Computed values

Ag<sub>6</sub>InGe in Fmmm by BEEF-vdW -> density of states within about 0.2 eV of the Fermi energy 0.301 states/eV per atom
gamma′-Ni3Al in Pm-3m by GGA-PBEsol -> density of states within about 0.2 eV of the Fermi energy 0.889 states/eV per atom, avg. Fermi velocity v<sub>F</sub> 2.392 10⁵ m/s, DOS spin polarization near E<sub>F</sub> -38.06 %, isotropic shear modulus μ (Hill approximation) 95.92 GPa, modulus of elasticity (Hill average) 248.8 GPa, elastic stiffness constant C<sub>11</sub> 271.9 GPa; vs observed: shear modulus = 77.3 GPa (L1_2), Young's modulus = 200 GPa (L1_2, 298 K), C11 = 223 GPa (L1_2, single crystal, 298 K)
Zr2CoNi in Amm2, -3% uniaxial strain along [001] by HSE -> density of states within about 0.2 eV of the Fermi energy 0.580 states/eV per atom, avg. Fermi velocity v<sub>F</sub> 5.179 10⁵ m/s
Rh<sub>3</sub>Co<sub>4</sub>Ni in Pm, sheared by +6.75% between the [100] and [010] axes by GGA-PBEsol -> density of states within about 0.2 eV of the Fermi energy 1.420 states/eV per atom, DOS spin polarization near E<sub>F</sub> -18.36 %, maximum spin magnetic moment on a single atom 1.745 Bohr magnetons, strain energy E<sub>s</sub> 11.45 meV atom⁻¹, tangential stress 4.763 GPa